formula	symmetry	case	theory	calculated band gap [eV]	expt.
ZrMo2O8 (zirconium molybdate)	#31	+2% [001] uniaxial strain, lateral dimensions fixed	HSE06	4.71	-
zinc-blende ZnS	-	-2% uniaxial strain parallel to [001]	r2SCANh	3.34	unstrained ZnS (zinc blende, F-43m): band gap = 3.68 eV (direct, bulk)
Y2Sc2InN5	#71	-	PBEsol	0.49	-
Mg2AgInS4	#121	-	HISS	3.33	-
Ti5C2N3	#187	-	HISS	0.00	-
LaBiGa2O6	Imm2	-	r2SCAN	3.54	-
WC-type tantalum monocarbide	-	-	GW (G0W0 from PBEsol)	0.00	-
half-Heusler NbRuSb	F-43m	-1.2% biaxial strain in the (001) plane	HSE06	0.98	-
Ga5N3As2	R3m	at 2.5 GPa	HSE06	0.00	-
Sn2OFBr	#67	shear strain of +3.6% between the [010] and [001] directions	LDA	1.33	-
InGaSSe	#156	(0001) plane strained biaxially by +1.5%, remaining dimensions unchanged	HSE06+D3(BJ)	1.19	-
CuNiGe3O8	#8	-	GW (G0W0 from r2SCAN)	3.58	-